First-principles data

| Crystal | Space group | Functional | Magnetic moment [μB/atom] |
|---|---|---|---|
| KLaMgMoO6 | F-43m | DFT-r2SCAN | 0.0 |